Compound; Symmetry; Case; Functional; Remark; Result
LaLuAl2O6; P21/c, monoclinic; -; SevenNet-l3i5 (machine-learned potential); without LO-TO splitting; highest optical phonon frequency at Γ 819 cm^-1
GaAlN2; Pmn21, orthorhombic; biaxial ε∥ = +1.6%, (001) plane; LDA; -; hole effective mass mh* harmonically averaged over directions 0.546 m_0